single Co adatom on one layer of pseudomorphic Ni on Cu(100) by transition-state theory on RPBE with PBEsol's prefactor (remark: not checked against measurements; the added element's arrangement is assumed; the prefactor is assumed, and may be tenfold off) → k_ex per path, adatom ↔ surface atom (T = 25 °C) 1.2e+06 s⁻¹, k_ex per path, adatom ↔ surface atom (T = 100 °C) 2.5e+07 s⁻¹, k_ex per path, adatom ↔ surface atom (T = 250 °C) 8e+08 s⁻¹, k_ex per path, adatom ↔ surface atom (T = 400 °C) 5.4e+09 s⁻¹